DFT results

| crystal | system | method | remark | result |
|---|---|---|---|---|
| Al–Sn pair (neutral atoms, isolated) | lowest electronic state found, relative to the separate atoms | scalar-relativistic r²SCAN | not checked against measurements | interaction energy ΔE_int at 0.2 Å 11475.9 eV; interaction energy ΔE_int at 0.25 Å 7068.0 eV; interaction energy ΔE_int at 0.3 Å 4697.2 eV; interaction energy ΔE_int at 0.35 Å 3274.4 eV; interaction energy ΔE_int at 0.45 Å 1665.5 eV; interaction energy ΔE_int at 0.5 Å 1227.6 eV |
| N–Ba pair (neutral atoms, isolated) | lowest electronic state found, relative to the separate atoms | scalar-relativistic LDA | not checked against measurements | interaction energy ΔE_int at 0.5 Å 776.6 eV; interaction energy ΔE_int at 0.6 Å 441.9 eV; interaction energy ΔE_int at 0.7 Å 267.6 eV; interaction energy ΔE_int at 0.8 Å 167.4 eV; interaction energy ΔE_int at 0.9 Å 103.6 eV; interaction energy ΔE_int at 1 Å 62.17 eV |
| Ti–Cs pair (neutral atoms, isolated) | lowest electronic state found, relative to the separate atoms | scalar-relativistic CCSD(T) | not checked against measurements; less sure, as one determinant describes the pair poorly | interaction energy ΔE_int at 2.4 Å 1.149 eV; interaction energy ΔE_int at 2.6 Å 0.582 eV |
| K–Zr pair (neutral atoms, isolated) | lowest electronic state found, relative to the separate atoms | scalar-relativistic PBE0 | not checked against measurements | interaction energy ΔE_int at 2 Å 2.826 eV; interaction energy ΔE_int at 2.2 Å 1.251 eV; interaction energy ΔE_int at 2.4 Å 0.461 eV; interaction energy ΔE_int at 2.6 Å -0.023 eV; interaction energy ΔE_int at 2.8 Å -0.343 eV |